Relaxed structures from a DFT study of a regular Si-O bond near the interface of amorphous SiO2 on β-Ga2O3(-201)

They can include metastable forms and reference structures, such as a clean host or a free molecule. Learned potentials proposed many of the starting structures, and made any amorphous part.

A reaction's end (Ga60H2O157Si33), relaxed in HSE06:
252
Lattice="10.5862 0 0 0.3246 10.5813 0 0 0 27.0751" pbc="T T T"
Ga 4.107 6.866 0.284
Ga 7.997 0.612 0.37
Ga 10.258 2.922 0.653
Ga 1.754 4.794 0.671
O 9.777 1.142 0.836
O 3.509 5.195 0.806
O 5.824 7.199 0.902
O 8.052 9.42 0.904
O 1.43 3.055 1.085
O 8.976 6.581 1.08
O 2.067 0.355 1.198
Ga 6.383 8.86 1.325
O 10.771 8.908 1.268
O 6.944 1.665 1.4
O 3.042 8.023 1.375
O 4.122 2.404 1.469
O 6.298 4.499 1.46
O 5.142 10.132 1.52
O 9.069 3.894 1.581
O 0.834 6.005 1.678
Ga 4.558 4.115 2.197
Ga 0.153 0.099 2.27
Ga 5.321 1.237 2.327
Ga 7.441 3.255 2.298
Ga 6.584 6.126 2.328
Ga 9.04 8.471 2.272
Ga 2.477 2.12 2.384
Ga 1.492 7.567 2.42
Ga 3.53 9.631 2.406
Ga 9.696 5.488 2.55
O 7.203 8.02 2.972
O 0.791 1.552 3.285
O 1.719 9.332 3.323
O 9.533 10.071 3.251
O 3.485 0.766 3.446
O 5.788 2.89 3.447
O 2.976 3.708 3.367
O 5.073 5.702 3.368
O 10.05 7.304 3.421
O 7.956 5.342 3.451
O 6.375 0.117 3.624
O 8.541 2.289 3.641
O 0.142 4.394 3.725
O 4.545 8.558 3.666
O 2.326 6.551 3.778
Ga 8.043 0.618 4.157
Ga 10.234 2.698 4.189
Ga 1.852 4.835 4.226
Ga 6.199 9.066 4.248
Ga 4.049 6.894 4.252
Ga 1.565 9.421 5.22
Ga 3.43 0.939 5.292
Ga 5.616 3.079 5.257
Ga 7.792 5.228 5.292
Ga 9.959 7.321 5.287
O 7.305 3.551 5.848
O 1.053 7.772 5.847
O 3.24 9.841 5.834
O 5.114 1.405 5.856
O 9.484 5.649 5.882
O 0.081 0.035 6.007
O 7.921 0.71 6.032
O 6.605 6.418 6.02
O 8.754 8.508 5.993
O 2.279 2.139 6.077
O 10.114 2.805 6.059
O 4.46 4.253 6.071
O 1.699 4.915 6.087
O 3.869 7.032 6.095
O 6.041 9.168 6.069
Ga 9.418 10.037 7.023
Ga 6.117 0.355 7.103
Ga 0.719 1.557 7.074
Ga 8.328 2.453 7.054
Ga 2.914 3.671 7.102
Ga 10.529 4.544 7.096
Ga 5.072 5.794 7.082
Ga 2.103 6.669 7.077
Ga 7.225 7.925 7.09
Ga 4.252 8.805 7.11
O 9.521 1.217 8.08
O 6.799 1.871 8.124
O 1.115 3.311 8.142
O 8.97 3.95 8.141
O 3.293 5.414 8.102
O 0.558 6.084 8.113
O 5.468 7.559 8.076
O 2.704 8.203 8.1
O 7.64 9.677 8.062
O 4.872 10.36 8.099
O 10.438 8.952 8.243
O 1.72 0.483 8.316
O 6.125 4.724 8.289
O 8.278 6.822 8.287
O 3.943 2.615 8.358
Ga 9.969 7.281 8.825
Ga 3.395 0.951 8.949
Ga 5.632 3.06 8.914
Ga 7.801 5.149 8.879
Ga 1.536 9.389 8.863
Ga 9.393 1.315 9.926
Ga 5.29 7.671 9.936
Ga 7.468 9.805 9.926
Ga 0.965 3.419 10.02
Ga 3.154 5.509 9.957
O 4.851 5.963 10.425
O 7.016 8.084 10.385
O 9.186 10.228 10.397
O 0.453 1.759 10.573
O 2.645 3.863 10.576
O 9.864 7.305 10.683
O 4.205 8.89 10.7
O 1.341 9.396 10.697
O 6.013 0.341 10.79
O 3.171 1.134 10.767
O 5.717 3.215 10.755
O 7.699 5.198 10.753
O 2.075 6.738 10.796
O 10.385 4.577 10.915
O 8.374 2.271 11.254
Ga 8.008 7.029 11.572
Ga 10.252 9.162 11.614
Ga 5.802 4.902 11.717
Ga 0.522 6.172 11.701
Ga 2.713 8.352 11.773
Ga 1.509 0.703 11.92
Ga 6.464 1.823 11.922
Ga 4.688 10.443 11.921
Ga 3.561 2.757 11.963
Ga 8.811 4.127 11.972
O 8.667 8.633 12.449
O 10.402 0.164 12.642
O 6.383 6.457 12.591
O 4.803 1.574 12.73
O 4.254 4.367 12.681
O 2.968 10.005 12.677
Ga 9.156 1.421 12.933
O 1.96 2.316 12.931
O 8.992 5.952 12.915
O 0.781 7.843 12.862
O 1.425 5.151 13.041
O 7.058 3.685 13.115
O 3.663 7.255 13.059
O 5.708 9.376 13.158
O 7.512 0.736 13.309
O 9.756 3.106 13.333
Ga 3.142 5.577 13.471
Ga 7.488 9.518 13.495
Ga 5.415 7.638 13.673
Ga 0.893 3.542 13.807
Si 8.401 6.605 14.363
O 7.32 7.843 14.484
Si 0.594 7.886 14.499
Si 7.092 3.839 14.771
O 9.71 7.376 14.929
O 0.94 9.393 14.954
O 7.805 5.276 15.11
O 3.711 5.302 15.289
O 1.544 6.824 15.275
O 7.865 2.562 15.406
O 5.664 3.733 15.519
O 0.872 4.183 15.52
H 4.174 6.275 15.455
O 4.836 7.366 15.458
O 9.321 0.436 15.64
Si 0.571 10.522 16.039
O 1.214 1.249 16.151
Si 4.324 4.146 16.313
Si 1.093 5.58 16.266
Si 8.174 1.332 16.385
O 3.22 2.985 16.367
O 6.906 0.428 16.867
Si 4.875 8.14 16.851
O 3.897 9.435 16.869
O 10.381 6.017 17.143
Si 2.111 2.145 17.199
O 6.394 8.575 17.184
O 2.237 5.494 17.424
O 0.588 9.755 17.435
H 2.692 6.328 17.59
O 8.856 1.888 17.72
O 4.74 4.654 17.81
O 4.253 7.181 18.029
Si 6.768 9.917 18.004
O 3.028 1.179 18.101
O 1.21 2.953 18.274
O 8.057 4.321 18.346
Si 3.8 10.248 18.282
Si 10.479 6.373 18.716
Si 4.877 5.911 18.841
O 5.364 10.277 18.79
Si 8.395 2.846 18.917
Si 1.018 9.262 18.897
O 6.422 6.285 19.023
O 0.801 7.672 19.016
O 7.989 9.63 19.025
O 8.963 6.667 19.194
O 2.597 9.559 19.15
Si 7.806 5.571 19.352
O 7.051 2.259 19.622
O 0.453 5.137 19.578
Si 0.57 3.536 19.651
O 9.682 2.901 19.881
O 10.554 10.051 19.854
O 4.236 5.78 20.324
Si 8.998 9.822 20.285
O 7.765 4.941 20.825
O 1.377 3.2 20.985
O 8.113 0.487 21.127
Si 6.919 1.556 21.089
O 5.47 0.863 21.294
O 9.061 8.582 21.322
O 3.294 10.274 21.718
Si 4.333 5.572 21.957
Si 4.09 0.84 22.14
O 3.472 2.31 22.064
O 7.241 2.681 22.196
Si 7.193 4.294 22.183
Si 2.284 3.363 22.295
O 5.629 4.67 22.293
O 2.967 4.821 22.396
O 0.861 8.77 22.53
Si 9.8 8.633 22.764
Si 2.131 9.776 22.799
O 4.489 6.903 22.873
O 1.133 0.582 23.241
O 8.178 4.843 23.327
O 9.309 7.293 23.535
O 9.255 9.965 23.521
O 4.455 0.599 23.695
O 1.421 3.079 23.662
O 3.022 9.219 24.019
Si 8.234 6.228 24.16
O 6.715 6.711 24.211
Si 0.892 1.708 24.348
Si 5.2 7.237 24.329
O 5.503 8.826 24.549
Si 4.364 9.936 24.617
O 9.906 1.592 24.716
Si 8.979 0.24 24.887
O 4.287 6.75 25.553
O 7.665 0.728 25.653
O 8.661 5.884 25.659
O 1.663 1.411 25.757
O 9.917 9.723 25.929
O 4.072 10.47 26.116
O 0.222 7.25 26.308
O 1.795 9.38 26.325
Si 2.247 0.177 26.646
O 10.684 4.666 26.707
Si 0.365 8.797 26.696
Si 9.775 6.074 26.787
